Computed values

At the r2SCAN level, an O atom (bonded to 3 In; 2.68 Å from the defect) at an O vacancy holding one H (charge +1; as H on metal; the missing O was bonded to 3 In and 1 Ga; nearest metals Ga at 1.7 Å, In at 2.4 Å, In at 2.4 Å, In at 2.8 Å and Zn at 3.5 Å) in amorphous In-Ga-Zn oxide (In:Ga:Zn = 5:1:6) (remark: such values missed their lab check; a learned potential made the glass) shows a quadrupole coupling C_Q of ¹⁷O of 5.04 MHz and a field-gradient asymmetry η of 0.85.
At the LAK on r2SCAN geometries level, an O atom (bonded to 3 In and 1 Zn; 2.97 Å from the defect) at interstitial H (charge -1; as a hydroxyl; nearest metals Zn at 2.2 Å, Zn at 2.4 Å, Zn at 2.5 Å, In at 2.7 Å and In at 2.7 Å) in amorphous In-Zn oxide (In:Zn = 1:2) (remark: such values missed their lab check; a learned potential made the glass; metals trap two of the electrons, and in HSE06 such forms are almost never as stable as charge +1; includes a lasting rearrangement of the glass) shows a quadrupole coupling C_Q of ¹⁷O of -1.50 MHz.
According to HSE06 on r2SCAN geometries, an O atom (bonded to 2 In and 2 Ga; 3.11 Å from the defect) at an O vacancy (charge 0; the missing O was bonded to 2 Ga and 1 Zn; nearest metals Ga at 1.6 Å, Ga at 1.7 Å, Zn at 2.7 Å, Ga at 3.4 Å and Zn at 3.5 Å) in amorphous In-Ga-Zn-O (In:Ga:Zn = 2:3:1) (remark: such values missed their lab check; a learned potential made the glass) has a quadrupole coupling C_Q of ¹⁷O of 3.81 MHz.
At the r2SCAN level, an O atom (bonded to 2 In and 2 Zn; 3.45 Å from the defect) at an O vacancy (charge +2; the missing O was bonded to 1 In and 3 Zn; nearest metals Zn at 2.0 Å, Zn at 2.2 Å, Zn at 2.5 Å, In at 2.6 Å and In at 3.3 Å) in In-Zn-O in the amorphous phase (In:Zn at. ratio 1:5) (remark: such values missed their lab check; a learned potential made the glass; the sign means little, as η is near 1) shows a quadrupole coupling C_Q of ¹⁷O of 1.06 MHz and a field-gradient asymmetry η of 0.91.